{"compound": "Bi5Sb3Se12", "space_group": "Pm, no. 6", "system": "sheared by +1.8% between the [100] and [010] axes", "method": "r2SCAN+rVV10", "calculated smallest valence-to-conduction band gap at the same k-point [eV]": 1.157}
{"compound": "Li2NbS6Ta", "space_group": "R3, no. 146", "system": "+1% equibiaxial strain in (0001)", "method": "DFT (PBE)", "calculated smallest valence-to-conduction band gap at the same k-point [eV]": 0.989}